Simulation summary

Within r²SCAN+rVV10, Zn substituting for Ta in Ba3SrTa2O9 (P-3m1) (1 in 4) is found to have a total spin magnetic moment of the cell of 3 μB and a max. atomic spin moment m_s of 0.616 μB.
Within hybrid DFT (HSE06), the (100) surface of Ca4Sb2N (I4/mmm) (9.5 Å film) (remark: doubtful: it includes the strain energy of another functional's geometry) is found to have a surface energy of 0.75 J m-2.
Within AM05, a Te substitutional on As (site 1 of 6) in AlGaAs₂ (P1, #1) (1 of 12 replaced) (remark: doubtful: it includes the strain energy of another functional's geometry) is found to have an energy of substitution of 1.02 eV.
Within vdW-DF2, In₂GeTe₆ (C2/c, #15) (remark: doubtful: it includes the strain energy of another functional's geometry) is found to have a formation enthalpy of 0.02 eV/atom.